Simulation summary

PBEsol run on Hf2TaC3 (Immm), (001) surface, 14.5 Å film finished: density of states within about 0.2 eV of the Fermi energy = 0.314 states/eV per atom
PBE run on Ge5Si5Sn2 (P3m1), neutral germanium monovacancy (VGe) (site 1 of 5), supercell size: 36 atoms finished: avg. 1NN radial relaxation around the defect (+ outward, − inward) = -0.252 Å, maximum host-atom displacement Δr_max = 0.366 Å
HSEsol run on Cd2PS6Sb (Cm), two-dimensional structure, 1-layer slab (remark: doubtful) finished: IP = 6.88 eV
r2SCAN run on ordered Ga0.8Al0.2Sb (Imm2) finished: E_f = -0.23 eV/atom
PBE+D3(BJ) run on CdCl2 (P-4m2), two-dimensional structure, 1-layer slab finished: IP = 7.94 eV
r2SCAN run on HfZrC (Pmn21), Y substituting for Hf, 1 in 8 finished: length of lattice vector a = 3.402 Å, b = 5.487 Å, c lattice constant = 5.489 Å, ⟨dNN⟩ (dopant site, 3-fold coordination) = 2.424 Å, relative change in volume per atom = 1.766 %
GLLB-SC run on CdZn5S3Se3 (Cm) finished: me* = 0.16 m₀
SCAN run on SbScSe2Te (R3m), two-dimensional structure, number of layers: 2 (remark: doubtful) finished: electron affinity (EA) = 3.82 eV
HSE06@PBE run on (1 1 0)-oriented ordered LiCl0.5Br0.5 surface (P4/mmm), 21.4 Å thin film finished: electron affinity (EA) = 1.25 eV
LDA run on (0 1 0)-oriented AlAs2Ga2P surface (Imm2), 11.9 Å thin film finished: electron affinity (EA) = 4.33 eV
PBEsol run on (1 1 0)-oriented PdTi2Zn surface (P4/mmm), 4.5 Å thin film finished: work function Φ = 4.57 eV
PBEsol run on TiSi (Cmmm), (100) surface, 5.4 Å film finished: surface energy per unit area = 1.82 J/m2